{"formula": "cubic tantalum mononitride", "xc": "PET-OMat-S (machine-learned potential)", "highest zone-centre vibration of the computed cell [cm⁻¹]": 410.1}
{"formula": "CeMg", "sg": "Pm-3m, No. 221", "case": "under uniaxial strain of +0.8% in the [001] direction", "xc": "PET-OMat-S (machine-learned potential)", "remark": "without LO-TO splitting", "top optical phonon [cm-1]": 217}
{"formula": "PtCo2Si6", "sg": "P-3m1, No. 164", "xc": "PBEsol", "energy of formation [eV/atom]": -0.56}
{"formula": "KLiTa2O6", "sg": "R3, No. 146", "xc": "HSE06@PBE", "theoretical band gap [eV]": 4.44}
{"formula": "Sc2CdS4 thiospinel", "xc": "MACE-MPA-0 (machine-learned potential)", "volume [Å³/atom]": 22.8}
{"formula": "ordered GeTe0.5Se0.5", "sg": "R3m, No. 160", "case": "(0001) biaxial strain, ε = -1%", "xc": "CHGNet 0.3.0 (machine-learned potential)", "energy relative to the unstrained cell [meV/atom]": 0.471, "mean in-plane stress, positive in tension [GPa]": -0.265}
{"formula": "Al4P2AsSb", "sg": "P-42m", "xc": "r²SCAN", "theoretical band gap [eV]": 0.89}
{"formula": "Mn6IrPtN2", "sg": "P4/mmm, No. 123", "xc": "LDA", "remark": "doubtful", "net moment [μB/atom]": 1.22}